DFT results

At the vdW-DF2 level, Sc<sub>4</sub>Se<sub>5</sub>S in #6 shows a harmonic average of the effective mass of holes over crystal directions of 0.464 m_0 and an energy of mixing ΔE<sub>mix</sub> (reference states: Sc<sub>2</sub>Se<sub>3</sub> and Sc<sub>2</sub>S<sub>3</sub>, both in space group P21/m) of -0.229 meV/atom.